Compound, System, Functional, Remark, Mean initial-state O 1s binding-energy shift (relative to the same atoms without the defect) [eV]
amorphous gallium zinc oxide with an atomic Ga:Zn ratio of 5:1, "12 non-hydroxyl O atoms (those within 4 Å of the defect) at interstitial H (charge -1; as a hydroxyl; nearest metals Ga at 2.4 Å, Ga at 2.5 Å, Ga at 2.9 Å, Ga at 3.0 Å and Ga at 3.2 Å)", r2SCAN meta-GGA, "not checked against measurements; a learned potential made the glass; metals trap two of the electrons; includes a lasting rearrangement of the glass; without the cell's charged background, about 0.2 eV higher per unit of positive charge", -0.07
amorphous indium zinc oxide with an atomic In:Zn ratio of 1:5, "13 O atoms (those within 4 Å of the defect) at an O vacancy holding one H (charge -1; as H on metal; the missing O was bonded to 1 In and 3 Zn; nearest metals Zn at 1.7 Å, Zn at 1.9 Å, In at 2.1 Å, Zn at 2.6 Å and Zn at 2.9 Å)", r2SCAN meta-GGA, "not checked against measurements; a learned potential made the glass; it may ionize in a larger cell; metals trap two of the electrons, and in HSE06 such forms are almost never as stable as charge +1; without the cell's charged background, about 0.2 eV higher per unit of positive charge", -0.14
amorphous indium gallium oxide with an atomic In:Ga ratio of 2:1, "14 non-hydroxyl O atoms (those within 4 Å of the defect) at interstitial H (charge +1; as a hydroxyl; nearest metals Ga at 2.4 Å, In at 2.6 Å, Ga at 2.7 Å, In at 2.7 Å and Ga at 2.8 Å)", r2SCAN meta-GGA, "not checked against measurements; a learned potential made the glass; without the cell's charged background, about 0.2 eV higher per unit of positive charge", 0.14
amorphous indium gallium oxide with an atomic In:Ga ratio of 1:2, "13 O atoms (those within 4 Å of the defect) at an O vacancy holding one H (charge +1; as H on metal; the missing O was bonded to 3 Ga; nearest metals Ga at 1.9 Å, Ga at 2.3 Å, Ga at 2.7 Å, Ga at 2.9 Å and Ga at 2.9 Å)", r2SCAN meta-GGA, "not checked against measurements; a learned potential made the glass; without the cell's charged background, about 0.2 eV higher per unit of positive charge", 0.06
amorphous indium gallium oxide with an atomic In:Ga ratio of 1:1, "12 O atoms (those within 4 Å of the defect) at interstitial H (charge -1; as H on metal; nearest metals Ga at 1.5 Å, Ga at 2.6 Å, Ga at 2.9 Å, In at 2.9 Å and Ga at 3.0 Å)", r2SCAN meta-GGA, "not checked against measurements; a learned potential made the glass; usually not the lowest form at this charge; includes a lasting rearrangement of the glass; without the cell's charged background, about 0.2 eV higher per unit of positive charge", -0.20
amorphous InGaZnO4 (cooled at 3 K/ps), "11 O atoms (those within 4 Å of the defect) at an O vacancy holding one H (charge +1; as H on metal; the missing O was bonded to 1 In, 1 Ga and 1 Zn; nearest metals Ga at 1.9 Å, Zn at 1.9 Å, In at 2.2 Å, Ga at 3.5 Å and Ga at 3.5 Å)", r2SCAN meta-GGA, "not checked against measurements; a learned potential made the glass; without the cell's charged background, about 0.2 eV higher per unit of positive charge", 0.15
amorphous indium zinc oxide with an atomic In:Zn ratio of 1:2, "12 O atoms (those within 4 Å of the defect) at an O vacancy (charge 0; the missing O was bonded to 3 In and 2 Zn; nearest metals Zn at 1.6 Å, In at 1.9 Å, In at 2.4 Å, Zn at 2.4 Å and In at 2.7 Å)", r2SCAN meta-GGA, not checked against measurements; a learned potential made the glass; includes a lasting rearrangement of the glass, -0.06
amorphous gallium zinc oxide with an atomic Ga:Zn ratio of 1:5, "13 non-hydroxyl O atoms (those within 4 Å of the defect) at interstitial H (charge -1; as a hydroxyl; nearest metals Zn at 2.3 Å, Zn at 2.5 Å, Zn at 2.8 Å, Zn at 3.0 Å and Zn at 3.4 Å)", r2SCAN meta-GGA, "not checked against measurements; a learned potential made the glass; metals trap two of the electrons, and in HSE06 such forms are almost never as stable as charge +1; includes a lasting rearrangement of the glass; without the cell's charged background, about 0.2 eV higher per unit of positive charge", -0.08